Simulation summary

Compound	Case	Method	Remark	Isotropic hyperfine coupling a_iso(¹H) [MHz]	Principal hyperfine parameter A_ii of ¹H (smallest in magnitude) [MHz]	Second-strongest principal hyperfine coupling to the hydrogen-1 nucleus [MHz]	Largest-magnitude principal value of the ¹H hyperfine tensor [MHz]
a-In-Zn-O (cation ratio In:Zn = 2:1)	H atom (neighbours Zn at 1.72 Å (which has 3 O), In at 1.87 Å (3 O); nearest O at 2.65 and 2.77 Å) at an O vacancy with one H 3.3 Å away (charge 0; as H on metal; the missing O was bonded to 1 In and 2 Zn; the metals nearest to the vacant site are In at 2.0 Å, In at 2.0 Å, In at 2.6 Å, In at 2.7 Å and In at 3.8 Å)	LAK on r2SCAN geometries	not checked against measurements; a learned potential made the glass; it may ionize in a larger cell; this form is never the stable one in HSE06	111	109	111	114